First-principles data

Q: What does r2SCAN give for Ba2CuAu4Ga3 (P-4m2)?
A: The magnitude of the Cu quadrupole coupling constant is 14.2 MHz and the Cu NQR frequency ν_NQR (highest line) is 7.12 MHz.

Task: estimate the r2SCAN result for In2Au9Cu (P4/mmm).
Answer: optical reflectivity R at 450 nm 55 %, optical reflectivity R at 550 nm 63 %, optical reflectivity R at 633 nm 72 % and optical reflectivity R at 650 nm 74 %

Q: What does r2SCAN give for NiLaCa (Cmcm)?
A: The Ca 3d contribution to N(E_F) in states per eV per Ca atom is 0.50, the La 5d contribution to N(E_F) in states per eV per La atom is 1.08, the La 4f contribution to N(E_F) in states per eV per La atom is 0.088 and the Ni 3d contribution to N(E_F) in states per eV per Ni atom is 0.29.

Q: What does r2SCAN give for Pt5Ni6Co (Immm)?
A: The mean atomic volume is 13 Å3/atom.

Q: What does r2SCAN+rVV10 give for HfF4·3H2O (P21/c)?
A: The per-atom electron population of the occupied Hf(5d) states is 1.4, the normalized first moment of the occupied Hf 5d projected density of states about the VBM is -3.51 eV, the per-atom electron population of the occupied O(2p) states is 5.0, the normalized first moment of the occupied O 2p projected density of states about the VBM is -2.69 eV, the per-atom electron population of the occupied H(1s) states is 0.3 and the normalized first moment of the occupied H 1s projected density of states about the VBM is -5.73 eV.

Task: estimate the r2SCAN result for ZnZr6C4 (Cmcm).
Answer: worst-axis ρ_0λ 40.2 ×10⁻¹⁶ Ω m²

Task: estimate the r2SCAN+rVV10 result for C2N3S3 (P21/c).
Answer: per-atom electron population of the occupied C(2p) states 2.3, normalized first moment of the occupied C 2p projected density of states about the VBM -6.75 eV, per-atom electron population of the occupied N(2p) states 3.5, normalized first moment of the occupied N 2p projected density of states about the VBM -4.97 eV, per-atom electron population of the occupied S(3p) states 3.3 and normalized first moment of the occupied S 3p projected density of states about the VBM -5.12 eV

Task: estimate the r2SCAN+rVV10 result for Tl2BaPaCl8 (Pmmm).
Answer: m_e* along b 41 m₀

Q: What does r2SCAN give for zirconium silicon selenide (P4/nmm)?
A: The interband part of Im ε(ω) at a photon energy of 3 eV is 13 and the interband part of Im ε(ω) at a photon energy of 5 eV is 13.

Q: What does r2SCAN give for ZnIr2Mg3Si2 (P3m1)?
A: The computed band gap including spin-orbit coupling is 0.00 eV.

Q: What does r2SCAN give for Eu4N2HBr (R-3m)?
A: The net magnetic moment μ is 3.5 μB per atom.

Task: estimate the r2SCAN result for Al4Y3 (Cmcm).
Answer: Re(ε) at 633 nm -0.23 and Im(ε) at 633 nm 15